AlAs (F-43m), recoiling As atom, bonded to 4 Al, 144-atom cell at 0 K, kicked along [0.32 -0.48 1], 26° from pointing at a bonded neighbour, on a line that passes 1.1 Å from the Al atom 2.2 Å ahead, one trajectory after a recoil of 18.8 eV | r2SCAN molecular dynamics | kinetic energy of the struck atom (at 6.19 fs) 17.54 eV | kinetic energy of the struck atom (at 7.87 fs) 16.69 eV | kinetic energy of the struck atom (at 13.22 fs) 12.72 eV | kinetic energy of the struck atom (at 19.52 fs) 8.63 eV | kinetic energy of the struck atom (at 26.78 fs) 6.62 eV | kinetic energy of the struck atom (at 41 fs) 4.80 eV
WS2, primary knock-on tungsten atom, 2H stacking, CN = 6 (S), 150-atom cell, 0 K, cell parameters from r2SCAN+rVV10, launched about 3° from a bond line, towards the bonded atom, 3° off the nearest bond, 130° to c, miss distance 0.1 Å from the S atom 2.4 Å in front, one MD trajectory, 27.1 eV PKA | r2SCAN molecular dynamics | kinetic energy of the struck atom (at 9.47 fs) 23.15 eV | kinetic energy of the struck atom (at 14.15 fs) 18.28 eV | kinetic energy of the struck atom (at 18.99 fs) 13.33 eV | kinetic energy of the struck atom (at 28.65 fs) 9.26 eV | kinetic energy of the struck atom (at 42.26 fs) 9.07 eV | kinetic energy of the struck atom (at 63.83 fs) 8.80 eV
InGaZnO4, primary knock-on oxygen atom, layered, Ga/Zn-ordered structure, axes b < a < c, bonded to 2 Ga and 2 Zn, 182-atom cell at 0 K, kicked about 3° off [010], 33° from pointing at a bonded neighbour, on a line that passes 0.2 Å from the O atom 3.3 Å ahead, one trajectory after a recoil of 17.2 eV | r2SCAN molecular dynamics (remark: may be off, as a trajectory didn't conserve energy well) | kinetic energy of the struck atom (at 28.59 fs) 2.20 eV | kinetic energy of the struck atom (at 41.48 fs) 0.12 eV | kinetic energy of the struck atom (at 63.89 fs) 0.15 eV | kinetic energy of the struck atom (at 93.38 fs) 0.56 eV | kinetic energy of the struck atom (at 138.98 fs) 0.21 eV | kinetic energy of the struck atom (at 209.51 fs) 0.09 eV